DFT results

bare α-Al2O3(0001), F atom (bonded to Al of the surface) of reacted HF (split into F (on Al) and H (on O)), coverage 0.73 per nm² / HSE06 ΔSCF on r2SCAN+rVV10 geometries (remark: its lab check passed, but had no case like this; other products may be lower) / core-level F 1s binding energy (from the vacuum level of the adsorbate-free surface, calibrated to one measured line) 689.48 eV
amorphous HfO2 surface at a coverage of 6.7 OH per nm², F atom (bonded to C; one of 3 alike) of intact adsorbed CF3COOH, surface coverage 0.84 nm⁻² / HSE06 ΔSCF on r2SCAN+rVV10 geometries (remark: its lab check passed, but had no case like this; one small patch, and a learned potential made the glass; at best metastable, as a reacted form is lower; a bond of the surface opens) / core-level F 1s binding energy (from the vacuum level of the adsorbate-free surface, calibrated to one measured line) 692.60 eV